Crystal  Symmetry  System  Theory  Remark  Result
alpha-tellurium dioxide  P41212, no. 92  (101) surface, 4.1 Å thin film  GGA-PBEsol  -  mean distance to the nearest neighbour 1.912 Å; distance between the film's outermost nuclei 3.231 Å; shortest distance between two atoms 1.893 Å
Fr2I4Sn  I4/mmm, no. 139  (100) surface, 15.3 Å thin film  HSE  -  mean distance to the nearest neighbour 3.337 Å; distance between the film's outermost nuclei 12.65 Å; shortest distance between two atoms 2.973 Å
CuPt3  R-3m, no. 166  (11-20) surface, 6.8 Å thin film  r²SCAN  -  mean distance to the nearest neighbour 2.564 Å; distance between the film's outermost nuclei 5.215 Å; shortest distance between two atoms 2.511 Å
Pd5ScZn4  P4/mmm, no. 123  (110) surface, 9.0 Å thin film  r²SCAN  -  mean distance to the nearest neighbour 2.616 Å; distance between the film's outermost nuclei 7.311 Å; shortest distance between two atoms 2.550 Å
PdSn4  P4/nbm, no. 125  (101) surface, 8.5 Å thin film  r²SCAN  -  mean distance to the nearest neighbour 2.716 Å; distance between the film's outermost nuclei 6.966 Å; shortest distance between two atoms 2.658 Å
Al2Cu4Zn3  P-3m1, no. 164  (10-10) surface, 7.2 Å thin film  r²SCAN  doubtful: the cells may differ in a second way, such as a distortion that only some of them made, so their differences needn't come from the stated change  mean distance to the nearest neighbour 2.494 Å; distance between the film's outermost nuclei 5.470 Å; shortest distance between two atoms 2.449 Å
AuPS2  Pm, no. 6  two-dimensional (2D) nanosheet, number of layers: 2  HSE06+D3  -  mean distance to the nearest neighbour 2.102 Å; height between the outermost atoms 8.159 Å; mean spacing of the layers 5.228 Å
LiBa2CuP2  P-6m2  (11-20) surface, 8.6 Å film  HSE  -  mean distance to the nearest neighbour 2.584 Å; distance between the film's outermost nuclei 6.696 Å; shortest distance between two atoms 2.270 Å